Computed values

BeLu₂P₂S (No. 187) / HSE06 / calculated band gap Eg: 1.65 eV
InAlO₃ (No. 160) / GW (G0W0@PBE) / calculated band gap Eg: 1.69 eV